Simulation summary

compound & symmetry & system & method & remark & lowest principal value of the saddle's elastic dipole less the ground state's orientation average (positive if it expands the crystal) [eV] & middle principal value of the saddle's elastic dipole less the ground state's orientation average (positive if it expands the crystal) [eV] & highest principal value of the saddle's elastic dipole less the ground state's orientation average (positive if it expands the crystal) [eV] \\
\hline
wurtzite GaN & P63mc & Fe migration by the interstitial mechanism, path: the lowest for long-range travel within one plane, charge +1 & HSE06 hybrid DFT & a rival form or path lies close; the supercell may bias an open shell's anisotropy; a loosely converged saddle; not checked against measurements & -3.0 & 2.4 & 8.6 \\
sinoite (Si$_2$N$_2$O) & - & phosphorus interstitial migration, path: the lowest for long-range travel along one line, charge +1 & r2SCAN meta-GGA & not checked against measurements & -9.5 & 0.0 & 5.3 \\
hexagonal La2O3 & P-3m1 & Co migration by the interstitial mechanism, path: the lowest for long-range travel within one plane, charge +1 & r2SCAN meta-GGA & the supercell may bias an open shell's anisotropy; not checked against measurements & 6.2 & 8.7 & 15.3 \\
CaF2 & Fm-3m & V migration by the interstitial mechanism, path: the lowest for long-range travel, charge +2 & HSE06 hybrid DFT & depends on the cell's size; the supercell may bias an open shell's anisotropy; not checked against measurements & -0.2 & 5.2 & 16.1 \\
α-quartz GeO$_2$ & P3$_1$21 & aluminum interstitial migration, path: the lowest for long-range travel along one line, charge +3 & HSE06 hybrid DFT & a rival form or path lies close; not checked against measurements & -4.9 & 1.0 & 1.3 \\
cubic Y$_2$O$_3$ & Ia-3 & vacancy-mediated hafnium diffusion on the yttrium sublattice, path: the lowest for long-range travel, charge -2 & HSE06 hybrid DFT & a rival form or path lies close; not checked against measurements & -4.4 & 8.4 & 16.9 \\
AlAs & - & sulfur interstitial migration, path: the lowest for long-range travel, charge 0 & DFT (PBEsol) & not checked against measurements & -3.9 & 3.9 & 4.1 \\